Calculated properties

Calculations on the reaction RhCp(CO)2* → Rh(cyclo[CCHCHCHCH])(CO)2* + H* on Rh(211) precovered with 7.3 CO per nm² (cell cross-section 1.78 nm^2) with rev-vdW-DF2 (remark: this method missed its lab check on clean surfaces' barriers; the barrier may be too high, as the path starts above the reactants' lowest state; the clean surface was searched harder than the layer) yield a transition-state energy relative to that on the clean surface, both referenced to the gas phase of 1.87 eV.